Simulation summary

When an O atom (neighbours Ga at 1.83 Å (which has 4 O), Zn at 2.03 Å (4 O), In at 2.10 Å (5 O)) in low-density non-crystalline InGaZnO₄ (mass density 5.24 g/cm³) (pristine, quenched model 1, 1 eV broadening, energies calibrated against the measured ZnO peak) is calculated with LAK with a full core hole on r2SCAN geometries (remark: such values missed their lab check; a learned potential made the glass), the onset of the O K-edge absorption (where the cross-section reaches 0.25 Mb) is 531.63 eV, the centroid of the O K-edge absorption (over 528 to 548 eV) is 538.35 eV, the peak energy of the O K-edge absorption (1st of 4 peaks) is 533.5 eV, the peak energy of the O K-edge absorption (2nd of 4 peaks) is 536.4 eV, the peak energy of the O K-edge absorption (3rd of 4 peaks) is 539.8 eV and the peak energy of the O K-edge absorption (4th of 4 peaks) is 543.2 eV.
We ran transition-state theory on rev-vdW-DF2//r2SCAN+rVV10 on the etch step (*O)2SiF2 + CH3F(g) → (*O)SiF3 + *OCH3 (CH3F breaking the Si-O back bond; once the site has reacted with 1 HF) on α-cristobalite SiO2(101) with 4.9 F per nm² (1.63 nm² cell) (remark: r2SCAN+rVV10 missed its lab check on barriers) and found that its log10 of the rate of crossing the barrier in s⁻¹ (from the gas at 1 Torr, per free site, 25 °C) is -36.0, its log10 of the rate of crossing the barrier in s⁻¹ (from the gas at 1 Torr, per free site, 250 °C) is -19.8, its log10 of the rate of crossing the barrier in s⁻¹ (from the gas at 1 Torr, per free site, 600 °C) is -10.9, its log10 of the rate constant of crossing the barrier in s⁻¹ (from the adsorbed state, 25 °C) is -29.7 and its log10 of the rate constant of crossing the barrier in s⁻¹ (from the adsorbed state, 250 °C) is -12.3.
When the germanium recoil atom in ordered Si₀.₅Ge₀.₅ (F4̄3m) (E_PKA = 27.1 eV, one run, T = 0 K, 144 atoms, CN = 4 (Si), initial velocity ≈3° off [110] and 33° off the PKA→bonded neighbor vector, impact parameter b = 0.2 Å to Ge 3.9 Å ahead) is calculated with r2SCAN molecular dynamics, the kinetic energy of the struck atom (at 58.26 fs) is 3.20 eV, the kinetic energy of the struck atom (at 88.98 fs) is 1.53 eV and the kinetic energy of the struck atom (at 132.22 fs) is 0.64 eV.
When a shorted capacitor of wurtzite Al0.67Sc0.33N (0001) between Pt(111) electrodes (8 cation planes thick, ordered alloy with zigzag chains of the rarer cation, at -1% biaxial strain, fcc Pt strained to fit the film, abrupt single-domain model, planes counted from the interface that the polarization points away from) is calculated with r2SCAN+rVV10 (remark: not checked against measurements), the density of states at the Fermi level in cation plane 7 is 0.0079 per eV per cation and the density of states at the Fermi level in cation plane 8 is 0.017 per eV per cation.
When the isolated neutral Si–Ag diatomic system (state: lowest found, energy reference: free atoms) is calculated with scalar-relativistic MP2 (remark: not checked against measurements), the interaction energy (2 Å apart) is -1.310 eV and the interaction energy (2.2 Å apart) is -1.834 eV.
We ran r2SCAN meta-GGA on Bi solute occupying a host-atom site in the Σ5 (310)/[001] symmetric tilt GB of fcc Cu (1 Bi per 0.20 nm² of GB, tension ⊥ GB, 0 K, fixed lateral cell, 40-site bicrystal, min. lateral size 3.6 Å, GB–GB distance 12 Å, ε = 0 at the clean bicrystal's length) (remark: not fully relaxed) and found that its radius of the largest void, to the nearest nucleus (at 21% strain) is 2.5 Å and its largest lateral slip between neighbouring atoms (at 21% strain) is 0.5 Å.
When lanthanum and molybdenum co-doped HfO₂, monoclinic P21/c polymorph, 6.25% and 3.12% of cation sites respectively (zero stress, one Hf₂₉La₂MoO₆₄ special quasirandom structure (SQS)) is calculated with DFT-LDA (remark: not checked against measurements), the energy relative to the polar Pca21 phase is -26.6 meV per formula unit.
We ran HSE06 hybrid DFT on a B-on-Si substitution in 4H-SiC (4H polytype, charge 0, spin 1/2, on the hexagonal site of Si, about Cs symmetry, nucleus: C with 1 B at 1.65 Å and 3 Si at 1.91 to 1.92 Å, 3.12 Å from the atom with the most spin, mean of 2 alike) and found that its isotropic ¹³C hyperfine coupling a is 8.02 MHz, its axial ¹³C hyperfine coupling b (A∥ = a + 2b) is 4.41 MHz, its net spin on the atom (in its Voronoi cell) is 0.038 electrons, its net s spin on the atom (in its PAW sphere) is 0.002 electrons and its net p spin on the atom (in its PAW sphere) is 0.023 electrons.
We ran detailed balance with unit sticking on rev-vdW-DF2 on Ti(N(CH3)2)3Cp adsorbed on N/Ti-terminated TiN(100) (remark: this method missed its lab check on binding energies) and found that its log10 of the desorption rate constant in s⁻¹ (200 °C) is 10.6, its log10 of the desorption rate constant in s⁻¹ (300 °C) is 12.1 and its log10 of the desorption rate constant in s⁻¹ (400 °C) is 13.1.
We ran RPBE on the Lu-rich antiphase boundary on (1 0 1) with displacement vector 1/2[1 -1 0] in L12 Al3Lu (remark: not checked against measurements) and found that its antiphase boundary energy (at the chemical potential of elemental Al) is 0.770 J/m².
When the reaction [C2H5S]* + Hf(NMe2)4 → NMe2* + [C2H5S]Hf(NMe2)3 (Hf(NMe2)4 = tetrakis(dimethylamido)hafnium) at a full inhibitor layer of ethanethiol (bound by EtSH + OH* → C2H5S* + H2O; 3.3 per nm²) on amorphous HfO2 with 6.7 OH per nm² (1.19 nm² cell) is calculated with ωB97M-V//r2SCAN+rVV10 (remark: not checked against measurements; one patch of a glass that a learned potential made), the reaction energy (from the separated reactants to the separated products) is 0.21 eV.
When the aqueous cleavage of the Ge-Si bond of Ge(OSiH3)(SiH3)2-SiH3 (a cluster model of SiGe under its native oxide) by F⁻ (3 further explicit waters, etchant at 1 mol/L, associative path) is calculated with LC-ωPBE-D3(BJ)/SMD//B3LYP-D4 (remark: this method missed its lab check; ωB97M-V's barriers for Ge and SiGe are far above those from measured etch rates), the Gibbs energy barrier at 25 °C (largest rise from the reactants or any minimum reached first) is 162.9 kJ/mol and the log10 of the Eyring rate per bond in s⁻¹ (25 °C, 1 mol/L of etchant) is -15.8.